DFT results

Within r²SCAN+rVV10, SiH3Cl adsorbed on dehydrated surface of amorphous SiO₂ bearing strained, exposed Si centers and 1.4 free OH groups per square nanometer (cell footprint 1.45 nm²) (remark: one patch of a glass that a learned potential made; the slab has a lower form) is found to have a minimum interatomic distance between Si of the adsorbed molecule and O of the substrate surface of 2.85 Å and a net QTAIM (Bader) charge of the adsorbed species of 0.02 e.